First-principles data

Formula, Space group, Case, Functional, Strain-induced change in total energy [meV/atom], Mean in-plane stress σ_∥ (positive = tensile) [GPa]
tetragonal Ca2H2ClBr, No. 99, "biaxial ε_∥ = -2%, (001) plane", optB88-vdW, 2.979, -1.332